[r2SCAN+rVV10] Bi3In4Ca2 in C2/m: E_form = -0.36 eV atom⁻¹